DFT results

A Si dangling bond (backed by two Si and one Ge, a centre of the Pb family) near the interface of SiO2 on Si0.75Ge0.25(001) coherently strained to Si (0.9 Å into the Si0.75Ge0.25 from interface 1, total charge 0, reaction: Si-H + H′2 → Si-H′ + HH′) was studied in r²SCAN + harmonic transition-state theory (remark: one path at one site in one model; only H's modes are counted; no tunnelling; the same calculation in HSE06 missed its lab check), where its kinetic isotope effect on the forward rate, hydrogen over deuterium (at 125 °C) equals 2.5, its kinetic isotope effect on the forward rate, hydrogen over deuterium (at 400 °C) equals 2.2, its kinetic isotope effect on the reverse rate, hydrogen over deuterium (at 125 °C) equals 2.6 and its kinetic isotope effect on the reverse rate, hydrogen over deuterium (at 400 °C) equals 2.2.
Within r²SCAN + harmonic transition-state theory, a Si dangling bond (backed by two O and one Si) near the interface of SiO2 on Si(110) (1.4 Å into the amorphous SiO2 from interface 1, total charge 0, reaction: Si• + HF → Si-F + H) (remark: one path at one site in one model; the released atom ends up bonded, not free; more than one step, with one saddle converged; only H's modes are counted, with one too many at the saddle; no tunnelling; not checked against measurements) is found to have a kinetic isotope effect on the forward rate, hydrogen over deuterium (at 125 °C) of 1.1, a kinetic isotope effect on the forward rate, hydrogen over deuterium (at 400 °C) of 1.1, a kinetic isotope effect on the reverse rate, hydrogen over deuterium (at 125 °C) of 0.4 and a kinetic isotope effect on the reverse rate, hydrogen over deuterium (at 400 °C) of 0.6.
Within r²SCAN + harmonic transition-state theory, a C3≡Si• dangling bond near the SiO2/4H-SiC(11-20) interface (0.8 Å into the 4H-SiC from interface 2, total charge 0, reaction: Si-H → H in one of that atom's back bonds) (remark: one path at one site in one model; an end point may not be fully relaxed; only H's modes are counted; no tunnelling; the same calculation in HSE06 missed its lab check) is found to have a kinetic isotope effect on the forward rate, hydrogen over deuterium (at 125 °C) of 2.0, a kinetic isotope effect on the forward rate, hydrogen over deuterium (at 400 °C) of 1.7, a kinetic isotope effect on the reverse rate, hydrogen over deuterium (at 125 °C) of 2.5 and a kinetic isotope effect on the reverse rate, hydrogen over deuterium (at 400 °C) of 1.9.